Simulation summary

Ag2AlGaSe4 (I-4) by DFT (r2SCAN) → bulk modulus B0 58 GPa